First-principles data

| formula | space group | functional | remark | E_form [eV/atom] |
|---|---|---|---|---|
| Cu3Pd3C2 | R32 | RPA@r²SCAN | doubtful: it includes the strain energy of another functional's geometry | 0.4 |
| Pd2V2GeSi | Pmc21 | r2SCAN meta-GGA | - | -0.4 |